crystal  symmetry  case  method  volume per atom [Å3/atom]
CaCo₂Si₂  I4/mmm  uniaxial strain ε = +2% along [110]  r²SCAN  14.9
ordered Sn₀.₂₅Ge₀.₇₅  P4̄m2  -  PET-OMAD-S (machine-learned potential)  25.6
PdGa₂S₄  C2/m  -  LDA  19.5
Ta₄Ti₃  P6/mmm  -  HSE  17.8